Computed values

Compound  Symmetry  Method  Result
RbIrS2  R3m, #160  DFT-r2SCAN  Fröhlich energy-loss rate per hot electron 0.447 eV/ps; mean time between polar phonon emissions by a hot electron 27.9 fs; hot-electron effective mass 0.517 m_0; hot-hole cooling rate due to polar phonons 0.738 eV/ps; hot-hole mean free time for polar phonon emission 17.1 fs; hot-hole effective mass 1.173 m_0
RbLiZnSe2  P3m1, #156  r2SCAN+rVV10  Fröhlich energy-loss rate per hot electron 1.333 eV/ps; mean time between polar phonon emissions by a hot electron 13.6 fs; hot-electron effective mass 0.213 m_0; hot-hole cooling rate due to polar phonons 3.496 eV/ps; hot-hole mean free time for polar phonon emission 5.1 fs; hot-hole effective mass 1.547 m_0
KZnAs  P63/mmc, #194  r2SCAN+rVV10  Fröhlich energy-loss rate per hot electron 0.378 eV/ps; mean time between polar phonon emissions by a hot electron 41.5 fs; hot-electron effective mass 0.118 m_0; inverse effective dielectric constant (1/ε_∞ − 1/ε_0) for carrier cooling 0.0382